DFT results

crystal & case & theory & remark & thermochemical reaction threshold ΔE(0 K) [eV] \\
\hline
gas-phase ion-pair formation e⁻ + GaH(OiPr) → Ga(OiPr)⁺ + H⁻ + e⁻ & - & B2GP-PLYP-D3(BJ)//ωB97X-D3(BJ) & not checked against measurements & 9.33 \\
gas-phase dissociative electron attachment e⁻ + nOctSH → CH3CH2CH2CH2CH2CH2CH2CH2S⁻ + H & parent molecule: 1-octanethiol & CCSD(T)//ωB97X-D3(BJ) & not checked against measurements & 1.67 \\